compound	case	method	remark	distance from Si to its nearest bonded Br neighbour [Å]	largest bond length d(Si–Br) [Å]	distance from adsorbate Si to the bonded surface O atom [Å]	distance from adsorbate Si to the bonded surface Ir atom [Å]	z coordinate relative to the highest non-hydrogen atom of the slab without adsorbate [Å]
(111) surface of iridium with 25% of its fcc hollows occupied by oxygen in a 2×2 superstructure	Si atom (bonded to 4 Br, and to O and Ir of the surface) of intact adsorbed SiBr4, coverage 0.98 × 10¹⁴ cm⁻²	r2SCAN+rVV10	at best metastable, as a reacted form is lower	2.24	2.52	1.71	2.45	1.2